Computed values

α-quartz silicon dioxide (P3$_{2}$21), defect pair of a nitrogen atom occupying an oxygen lattice site and an oxygen vacancy, charge state -1
functional: DFT (r2SCAN)
Bader charge of Si (one atom 0.8 Å from the defect's centre): 2.75 e
Bader charge of O (one atom 2.2 Å from the defect's centre): -1.64 e
Bader charge of O (one atom 2.3 Å from the defect's centre): -1.62 e
Bader charge of Si (one atom 2.3 Å from the defect's centre): 2.06 e
Bader charge of Si (one atom 2.7 Å from the defect's centre): 3.18 e
Bader charge of O (one atom 3.1 Å from the defect's centre): -1.62 e

(2×1)-reconstructed Si(100) surface with each dimer atom capped by one Cl, surface Si atom (bonded to Cl and 2 Si, and to S of the adsorbate; 1.9 Å below the adsorbate-free surface's top heavy atom) beside reacted SO2 (inserted into a surface Si-Si bond), adsorbate coverage of 0.85 per nm²
functional: r²SCAN on r²SCAN+rVV10 geometries
remark: other products may be lower
Bader charge of Si (ground state): 0.96 e
Bader charge of Si (with the core hole, counting its charge): -0.06 e